DFT results

formula  space group  case  functional  remark  result
ordered CsLaS₀.₅Se₁.₅  P3m1, no. 156  substitutional arsenic on the selenium site (site 2 of 3), 8.33% As  DFT (r2SCAN)  -  total spin magnetic moment of the cell 1 Bohr magnetons; maximum local spin moment 0.559 Bohr magnetons
plutonium monosilicide (PuSi)  Pnma, no. 62  (0 0 1)-oriented surface, 8.4 Å film  DFT (PBEsol)  -  surface energy γ 1.49 J m⁻²
Sr₂CaZn₃Sn₄  P4̄m2, no. 115  neutral vacant tin site (site 1 of 3), 30-atom cell  DFT (PBEsol)  -  electronic density of states near the Fermi level (within about 0.4 eV) 0.321 states/eV per atom
ordered Hf₀.₇₅Zr₀.₂₅S₀.₅Se₁.₅  P3m1, no. 156  substitutional bromine on the sulfur site (site 1 of 2), 1 in 8  r2SCAN+rVV10  -  energy of substitution 0.49 eV
Ba₃ZrTi₂O₉  Amm2, no. 38  substitutional hydrogen on the oxygen site (next to 1 Ti), 1 in 18  DFT (r2SCAN)  doubtful: the moment doesn't fit the electron count, so bands are partly filled on this k-mesh  total spin magnetic moment of the cell 0.872 Bohr magnetons; maximum local spin moment 0.305 Bohr magnetons
PdPtSi2S6  Cm  -  sX-LDA  -  median photon energy hν for optical transitions 6.518 eV
BaCoAuP  P4/nmm, no. 129  (1 0 0)-oriented surface, 5.7 Å film  SevenNet-l3i5 (machine-learned potential)  -  surface energy γ 0.50 J m⁻²
BaCa₂Mg  P4/mmm, no. 123  -  DFT (r2SCAN)  -  lattice parameter a 4.013 Å; cell length c 10.56 Å; crystallographic density Dx 2.361 g/cm3; ⟨dNN⟩ 3.601 Å; separation of the closest pair of atoms 3.464 Å
NiAl5  -  (110) film, about 8 Å thick, with Ti for the outermost Al  DFT (r2SCAN)  -  electronic density of states near the Fermi level (within about 0.2 eV) 0.625 states/eV per atom; near-EF spin polarization 3.92 %; maximum local spin moment 0.576 Bohr magnetons
HfTi₄NbN₆  P4mm, no. 99  substitutional zirconium on the hafnium site, 1 in 4  hybrid DFT (HSE06)  -  electronic density of states near the Fermi level (within about 0.4 eV) 0.316 states/eV per atom
ordered SnS₁.₅Te₀.₅  P1, no. 1  substitutional selenium on the tellurium site (site 1 of 2), 1 in 4  PET-OMAD-S (machine-learned potential)  doubtful: it includes the strain energy of another functional's geometry  energy of substitution -0.47 eV
Ir₅Pd  P4/mmm, no. 123  -  DFT (r2SCAN)  -  electronic density of states near the Fermi level (within about 0.4 eV) 1.038 states/eV per atom
BaAg₅Zn₂  Immm, no. 71  (0 1 0)-oriented surface, 11.4 Å film  PET-OMAD-S (machine-learned potential)  -  surface energy γ 0.87 J m⁻²
HfRhAs  Pnma  neutral As vacancy, 24-atom cell  AM05  -  electronic density of states near the Fermi level (within about 0.4 eV) 0.421 states/eV per atom
CsZnAs  P6̄m2, no. 187  -  hybrid DFT (HSE06)  -  calculated energy band gap 0.99 eV
La₃ZnO  Imma, no. 74  neutral carbon interstitial defect, 30-atom cell, from the pure elements  DFT (LDA)  doubtful: it includes the strain energy of another functional's geometry  formation enthalpy 0.55 eV
H₂NiSeO₅  C2/c, no. 15  -  DFT (PBEsol)  -  maximum local spin moment 1.571 Bohr magnetons; median photon energy hν for optical transitions 6.682 eV
In₆GaAs₅Sb₂  Cm, no. 8  neutral vacant indium site (site 6 of 6), 42-atom cell  DFT (PBEsol)  -  average outward displacement of the defect's nearest neighbors -0.558 Å; maximum host-atom displacement 0.605 Å
SrRuPb₂O₆  P2₁/c, no. 14  (0 0 1)-oriented surface, 8.3 Å film  DFT (r2SCAN)  doubtful: it includes the strain energy of another functional's geometry  surface energy γ 0.71 J m⁻²
kesterite AgCuZnSnSe₄  -  substitutional hafnium on the tin site, 1 in 4  DFT (r2SCAN)  -  energy of substitution -2.36 eV
Nb₂VSi₂  P4/mbm, no. 127  neutral vacant niobium site, 30-atom cell, from the pure elements  optB88-vdW  doubtful: it includes the strain energy of another functional's geometry  formation enthalpy 2.24 eV
ordered Hf₀.₅Zr₀.₂₅Ti₀.₂₅Se₂  P1, no. 1  neutral vacant selenium site (site 8 of 8), 24-atom cell, from the pure elements  vdW-DF-cx  doubtful: it includes the strain energy of another functional's geometry  formation enthalpy 3.76 eV
Cu₄ZnAl  C2/m, no. 12  -  DFT (PBEsol)  -  K0 146 GPa
Sr₅Pd₂In  Fmmm, no. 69  substitutional lanthanum on the strontium site (3-fold site), 1 in 20  r2SCAN+SOC  -  electronic density of states near the Fermi level (within about 0.4 eV) 0.545 states/eV per atom